* SnPd5Se2, Mn-for-Pd substitution (Mn(Pd)) (10-fold site) in a sheet, 1 out of 20: r2SCAN+rVV10 (remark: doubtful: the moment doesn't fit the electron count, so bands are partly filled on this k-mesh) net magnetic moment of the simulation cell (spin only) 3.702 Bohr magnetons, highest spin moment of any atom 3.957 Bohr magnetons
* FeSrO6I(11-20) surface (space group P312, no. 149), 7.8 Å thick: HSE06 (remark: not the ground state) ionisation energy 7.1 eV
* Fe4Mn3(001) surface (space group I4/mmm, no. 139), 9.8 Å thick: PBEsol+DMFT long-time d-shell moment in the paramagnet (maximum over sites) 3.907 Bohr magnetons, largest unscreened (instantaneous) d-shell local moment 3.997 Bohr magnetons
* Ni2Sc2Si (space group Immm, no. 71): PET-OMat-S (machine-learned potential) heat of formation -0.7 eV atom⁻¹
* brownmillerite Al2Ca2O5, W-for-Al substitution (W(Al)) (4-fold site), 1 out of 8: PBEsol calculated energy gap between occupied and unoccupied states 0.371 eV
* RhInNa2O4 (space group P2/m, no. 10), Mg-for-Na substitution (Mg(Na)) (site 1 of 2), 1 out of 8: PBEsol net magnetic moment of the simulation cell (spin only) 1 Bohr magnetons, highest spin moment of any atom 0.626 Bohr magnetons
* Sb5Se8(001) surface (space group F-43m, no. 216), 17.5 Å thick: r2SCAN+D4+SOC (remark: doubtful: the cells may differ in a second way, such as a distortion that only some of them made, so their differences needn't come from the stated change) electronic DOS in a window of about ±0.2 eV centered on the Fermi energy 0.216 states/eV per atom
* SnNi6Se2 (space group Cm, no. 8), Ga-for-Sn substitution (Ga(Sn)), 1 out of 4: r²SCAN cell parameter a 5.149 Å, b 5.149 Å, lattice parameter c 9.625 Å, average bond length at the dopant site (12 nearest neighbors) 2.539 Å, per-atom volume change ΔV/V0 -1.403 %